Al at the (112̄4)[11̄00] symmetric tilt boundary in hexagonal close-packed Ru, number of solute atoms per unit GB area = 1.55 nm⁻² | RPBE (remark: the same calculation in r2SCAN missed its lab check) | min. E_seg, E(most stable segregation site) − E(most stable site in bulk Ru): -0.51 eV